Calculated properties

- hexagonal WB2(0001) on a stannite Cu2CdGeTe4(001) substrate: r2SCAN+rVV10 (remark: this method failed a lab check: work of separation) ideal work of separation (W_sep) 2.53 J m-2
- bilayer with MoSeS on top of Mo0.5W0.5Se2: r2SCAN+rVV10 with HSE06 band edges (remark: this method failed a lab check: barrier for holes) valence-band offset (Mo0.5W0.5Se2 minus MoSeS) 0.831 eV
- fcc Cu(111) on an orthorhombic SrCaGe(100) substrate: r2SCAN+rVV10 (remark: this method failed a lab check: work of separation) ideal work of separation (W_sep) 1.18 J m-2
- bilayer with HfSeS on top of PdSe2: HSE06 with r2SCAN's spin-orbit shift calculated band gap of PdSe2 2.25 eV, calculated band gap of HfSeS 1.41 eV
- film of rhombohedral PdCoO2(01-12) on scheelite CaWO4(112): r2SCAN+rVV10 with HSE06 band edges (remark: this method failed a lab check: a barrier's change between two metals on one substrate) electron barrier height 1.86 eV, hole barrier height 3.72 eV
- film of hexagonal Pt2B(10-10) on monoclinic ScAl3N4(010) [wurtzite (11-20)]: r2SCAN+rVV10 with HSE06 band edges (remark: this method failed a lab check: a barrier's change between two metals on one substrate) electron barrier height 2.28 eV, hole barrier height 2.76 eV
- rhombohedral KNdTe2(0001) on a monoclinic ScNbO4(010) substrate: r2SCAN+rVV10 ideal work of separation (W_sep) 0.271 J m-2, closest atomic contact across the interface 2.75 Å, interface dipole (ID) -1.10 eV
- P-3m1 SrZn2P2(10-11) on Pmc21 ScAlN2(010) [wurtzite (10-10)]: r2SCAN+rVV10 with HSE06 band edges valence-band offset (SrZn2P2 minus ScAlN2) 1.36 eV, conduction-band offset (SrZn2P2 minus ScAlN2) -1.41 eV
- tetragonal Ta2B(101) on an orthorhombic Tl2BeF4(001) substrate: r2SCAN+rVV10 closest atomic contact across the interface 2.10 Å, interface dipole (ID) 0.0517 eV
- monoclinic Zr5HfC5 (Cm, no. 8): r²SCAN ρ_calc 7.37 g/cm³, decomposition energy (negative if stable) 1 meV atom⁻¹, atomization energy per atom 7.61 eV/atom, N(E_F) 0.23 per eV per atom
- cubic CuBr(110) on a tetragonal SnO2(100) substrate: r2SCAN+rVV10 ideal work of separation (W_sep) 0.439 J m-2, closest atomic contact across the interface 1.94 Å, interface dipole (ID) -1.16 eV
- cubic NiAl(110) on an orthorhombic Te2SO7(110) substrate: r2SCAN+rVV10 (remark: this method failed a lab check: work of separation) ideal work of separation (W_sep) 1.22 J m-2